r2SCAN+rVV10 run on HfF₄(100) slab, ligand transfer F* + BCl3 → Cl* + BFCl2, which hands Cl to a top Hf atom (originally bonded to 6 F), simulation cell with a 1.52 nm² cross-section parallel to the surface finished: difference in zero-point energy between the transition state and the adsorbed state (TS minus adsorbed) = -0.02 eV, zero-point energy correction to the transition-state energy, relative to the separated reactants = 0.01 eV, ΔZPE_ads (before reaction) = 0.03 eV, ΔE_ZPE for the reaction, from isolated reactants to isolated products = 0.02 eV
r2SCAN+rVV10 run on fluorinated m-HfO₂(1̄11), F areal density 18.3 × 10¹⁴ cm⁻², ligand transfer F* + Zn(CH3)2 → CH3* + ZnF(CH3), which hands CH3 to a top Hf atom (originally bonded to 5 F and 3 O), simulation cell with a 1.31 nm² cross-section parallel to the surface (remark: the starting site has a lower form; the surface is metastable, as it has a lower form) finished: difference in zero-point energy between the transition state and the adsorbed state (TS minus adsorbed) = 0.01 eV, zero-point energy correction to the transition-state energy, relative to the separated reactants = 0.04 eV, ΔZPE_ads (before reaction) = 0.03 eV, ΔE_ZPE for the reaction, from isolated reactants to isolated products = 0.01 eV
r2SCAN+rVV10 run on low-cristobalite SiO₂(101) carrying 4.9 single silanol (≡Si–OH) sites per nm², etch step (*O)SiF3 + COF2(g) → *OCOF + SiF4(g) (COF2 breaking the last Si-O back bond; once the site has reacted with 2 HF), computational cell spanning 1.63 nm² in the surface plane finished: zero-point energy term ΔZPE in the reaction barrier from the adsorbed state = 0.01 eV, ZPE correction to the transition-state energy relative to the separated reactants = 0.03 eV, zero-point vibrational energy (ZPVE) correction to the pre-reaction adsorption energy = 0.02 eV, ZPE(separated products) − ZPE(separated reactants) = 0.01 eV
r2SCAN+rVV10 run on unpassivated Ge(100) surface, p(2×2) reconstruction with buckled dimers, etch step CHF3(g) → CHF2 (on 1 Ge) + F (on 1 Ge) (CHF3 breaking its C-F bond), simulation cell with a 1.28 nm² cross-section parallel to the surface finished: difference in zero-point energy between the transition state and the adsorbed state (TS minus adsorbed) = -0.06 eV, zero-point energy correction to the transition-state energy, relative to the separated reactants = -0.05 eV, ΔZPE_ads (before reaction) = 0.01 eV, zero-point contribution to the reaction energy, referenced to the separated reactants and taken to the product = -0.03 eV
r2SCAN+rVV10 run on β-Si₃N₄(0001) functionalized with 6.0 NH₂ and 6.0 NH per square nanometer, reaction N-SiH2(NEt2)* + NH2 → N-SiH(NEt2)* + NH3 (hydrogen abstraction by a radical; following N-H* + SiH2(NEt2)2 → N-SiH2(NEt2)* + HNEt2; the grafted Si is bonded to one NH of the surface), calculated in a cell of 1.50 square nanometers finished: vibrational zero-point contribution to the energy barrier from the adsorbed state = 0.00 eV, zero-point energy correction to the transition-state energy relative to the separated reactants = 0.04 eV, ZPE(separated products) − ZPE(separated reactants) = 0.16 eV
r2SCAN+rVV10 run on bare rutile SnO2(110), reaction SiMe3(NMe2) → SiMe3* + NMe2* (dissociative adsorption), cell cross-section 1.29 nm² parallel to the surface (remark: sensitive to the slab's thickness) finished: ZPE shift of the forward reaction barrier, from the adsorbed state = -0.02 eV, zero-point energy correction to the transition-state energy relative to the separated reactants = -0.03 eV, zero-point vibrational energy (ZPVE) correction to the adsorption energy of the reactant before it reacts = -0.01 eV
r2SCAN+rVV10 run on CoCl₂(101̄4) slab, ligand transfer Cl* + Zn(C2H5)2 → C2H5* + ZnCl(C2H5), which hands C2H5 to a top Co atom (originally bonded to 5 Cl), simulation cell with a 1.49 nm² cross-section parallel to the surface finished: difference in zero-point energy between the transition state and the adsorbed state (TS minus adsorbed) = -0.03 eV, zero-point energy correction to the transition-state energy, relative to the separated reactants = -0.03 eV, ΔZPE_ads (before reaction) = 0 eV
r2SCAN+rVV10 run on bare hexagonal La2O3(0001), reaction HfCl4 → HfCl3* + Cl* (dissociative adsorption), cell cross-section 1.20 nm² parallel to the surface (remark: the saddle may be that of another motion) finished: ZPE shift of the forward reaction barrier, from the adsorbed state = 0.00 eV, zero-point energy correction to the transition-state energy relative to the separated reactants = 0.05 eV
r2SCAN+rVV10 run on Si(111), with one H on each top Si atom, etch step (*Si)3SiF + HF(g) → (*Si)2SiF2 + *SiH (HF breaking the Si-Si back bond), 1.15 nm² cell finished: difference in zero-point energy between the transition state and the adsorbed state (TS minus adsorbed) = -0.14 eV, zero-point energy correction to the transition-state energy, relative to the separated reactants = -0.08 eV, ΔZPE_ads (before reaction) = 0.07 eV, zero-point contribution to the reaction energy, referenced to the separated reactants and taken to the product = 0.03 eV
r2SCAN+rVV10 run on fluorinated bixbyite In2O3(111), with 3.4 F per nm², ligand transfer F* + SiHCl(CH3)2 → Cl* + SiHF(CH3)2, which hands Cl to a top In atom (originally bonded to 3 O and 3 F), 1.78 nm² cell finished: difference in zero-point energy between the transition state and the adsorbed state (TS minus adsorbed) = 0.00 eV, zero-point energy correction to the transition-state energy, relative to the separated reactants = 0.02 eV, ΔZPE_ads (before reaction) = 0.03 eV, ΔE_ZPE for the reaction, from isolated reactants to isolated products = 0.01 eV
r2SCAN+rVV10 run on H-covered Si(001)-2×1, reaction SiHCl3(g) + H* → SiHCl2* + HCl(g) (exchange with a surface group; the two bonds swap partners) at a surface Ge atom next to Si, 2.36 nm² cell finished: ZPE shift of the forward reaction barrier, from the adsorbed state = -0.07 eV, zero-point energy correction to the transition-state energy relative to the separated reactants = -0.06 eV, zero-point vibrational energy (ZPVE) correction to the adsorption energy of the reactant before it reacts = 0.01 eV, change in zero-point energy from the separated reactants to the separated products = -0.05 eV
r2SCAN+rVV10 run on otherwise hydrogen-passivated GaN(0001) with an in-plane strain of +1.5%, reaction CH3* + H* → CH4(g) (recombinative desorption) at two neighbouring top atoms (Ga-CH3 and Ga-H), θ(H) = 3/4, in-plane cell area 1.08 nm² finished: ΔZPE‡ = -0.08 eV, zero-point vibrational contribution to the energy of reaction to the separated products = 0.01 eV